First-principles data

monoclinic hafnium dioxide, niobium–vacancy complex (Nb(Hf)–V(O)), charge -1, spin 1, on the O site with 4 Hf at a mean 2.20 Å, about C1 symmetry, nucleus: Hf with 7 O at 2.04 to 2.28 Å, 3.32 Å from the atom with the most spin | DFT-HSE06 | N↑ − N↓ in the atom's Voronoi cell 0.005 electrons | d-orbital spin population in the atom's PAW sphere 0.004 electrons